Computed values

ScSe$_{3}$Y [Pnma] / DFT (r2SCAN) / mean Bader basin volume (Y): 15.6 Å³ / mean Bader basin volume (Sc): 10.5 Å³ / mean Bader basin volume (Se): 31.8 Å³
Ga$_{5}$RhRu$_{4}$ [P4/mmm] / DFT (r2SCAN) / mean Bader basin volume (Ru): 16.1 Å³ / mean Bader basin volume (Rh): 16.4 Å³ / mean Bader basin volume (Ga): 10.8 Å³
ErGa [Cmcm] / DFT (r2SCAN) / mean Bader basin volume (Er): 18.4 Å³ / mean Bader basin volume (Ga): 27.4 Å³
AlFe$_{8}$Zr$_{3}$ [P3m1] / DFT (r2SCAN) / mean Bader basin volume (Zr): 14.2 Å³ / mean Bader basin volume (Fe): 14.6 Å³ / mean Bader basin volume (Al): 13.0 Å³
WMo3Te2Se4S2 [P3m1] / r2SCAN+rVV10 / mean Bader basin volume (W): 15.8 Å³ / mean Bader basin volume (Mo): 13.7 Å³ / mean Bader basin volume (Te): 27.2 Å³ / mean Bader basin volume (Se): 24.3 Å³ / mean Bader basin volume (S): 22.4 Å³
Ca6Au3N [P21/c] / DFT (r2SCAN) / mean Bader basin volume (Ca): 15.8 Å³ / mean Bader basin volume (Au): 47.3 Å³ / mean Bader basin volume (N): 22.2 Å³
Cr2RuRh [Pmmn] / DFT (r2SCAN) / mean Bader basin volume (Cr): 10.2 Å³ / mean Bader basin volume (Ru): 16.6 Å³ / mean Bader basin volume (Rh): 16.5 Å³
CeAu3Al7 [R-3c] / DFT (r2SCAN) / mean Bader basin volume (Ce): 20.4 Å³ / mean Bader basin volume (Au): 35.2 Å³ / mean Bader basin volume (Al): 10.7 Å³
CsKGeSeS2 [C2/m] / r2SCAN+rVV10 / mean Bader basin volume (Cs): 38.1 Å³ / mean Bader basin volume (K): 22.6 Å³ / mean Bader basin volume (Ge): 14.1 Å³ / mean Bader basin volume (Se): 42.8 Å³ / mean Bader basin volume (S): 35.2 Å³
AgBa$_{6}$Pd$_{3}$ [P2$_{1}$/m] / DFT (r2SCAN) / mean Bader basin volume (Ba): 35.4 Å³ / mean Bader basin volume (Pd): 44.4 Å³ / mean Bader basin volume (Ag): 48.2 Å³
K$_{4}$PaPu$_{3}$S$_{8}$ [R-3m] / r2SCAN+rVV10 / mean Bader basin volume (K): 21.0 Å³ / mean Bader basin volume (Pa): 20.7 Å³ / mean Bader basin volume (Pu): 21.4 Å³ / mean Bader basin volume (S): 32.6 Å³
HfZrAu2Ga2 [P-6m2] / DFT (r2SCAN) / mean Bader basin volume (Hf): 14.1 Å³ / mean Bader basin volume (Zr): 15.1 Å³ / mean Bader basin volume (Au): 24.1 Å³ / mean Bader basin volume (Ga): 16.3 Å³